Calculated properties

compound	space group	method	calculated minimum vertical gap between the valence and conduction bands [eV]	calculated Eg (with SOC) [eV]
ordered ZnSiAs1.5P0.5	C2	HSE06	1.78	1.73